First-principles data

rev-vdW-DF2 predicts that NH3 on PF3/Ru(0001) at a precoverage of 2.9 PF3/nm² (in-plane cell area 1.02 nm²) has a d(N_ads–Ru_surf), shortest of 2.20 Å and a d(N–H) in the adsorbate of 1.03 Å.